Calculations on a vacuum-separated ZrO<sub>2</sub> (111) slab containing 5 cation planes and constructed from the non-centrosymmetric orthorhombic structure (space group Pca2_1) (polar axis ∥ c, adsorbate-free) with one-shot HSE06 on r2SCAN+rVV10 orbitals and geometries (remark: this method missed its lab check; the k-mesh can miss a band edge) yield an ionisation energy (from the bulk band edge, polarization's positive face) of 7.47 eV and an ionisation energy (from the bulk band edge, polarization's negative face) of 8.91 eV.

Calculations on an unsupported (010) nanosheet comprising 8 cationic layers of m-Hf<sub>0.5</sub>Zr<sub>0.5</sub>O<sub>2</sub> (P21/c) (alternating Hf and Zr planes, bare surfaces) with r2SCAN+rVV10 (remark: not checked against measurements; the k-mesh can miss a band edge) yield an ionisation energy (face with the higher vacuum level) of 8.20 eV, an ionisation energy (face with the lower vacuum level) of 8.18 eV, an electron affinity (face with the higher vacuum level) of 4.15 eV, an electron affinity (face with the lower vacuum level) of 4.12 eV and a computed band gap (counting any surface states) of 4.0 eV.